compound  case  method  remark  log10 of the rate constant of the forward reaction in s⁻¹ at 200 °C  log10 of the rate constant of the forward reaction in s⁻¹ at 300 °C  log10 of the rate constant of the forward reaction in s⁻¹ at 400 °C  log10(s_r) at 300 °C, with s_r the reactive sticking coefficient without blocking by the layer
reaction Mo((CH3)3CN)2(N(CH3)2)2* → Mo(CH3C(CH2)(CH3)N)((CH3)3CN)(N(CH3)2)2* + H* on Mo(110) precovered with 2.3 (CH3)3CN per nm²  periodic surface cell of 1.75 square nanometres  harmonic transition-state theory on optB88-vdW//rev-vdW-DF2  the same calculation in rev-vdW-DF2 missed its lab check on clean surfaces' barriers; may be too fast, as any rise to the separated fragments isn't counted  7.7  8.7  9.3  -0.6